Simulation summary

Task: estimate the Stillinger-Weber (force field) result for CdHg3SeTe3 (space group R3m, #160).
Answer: volume per atom 32.3 A^3/atom

Q: What does HSE03 give for GaAl3P2Bi2 (space group R3m)?
A: The calculated bandgap is 0.00 eV.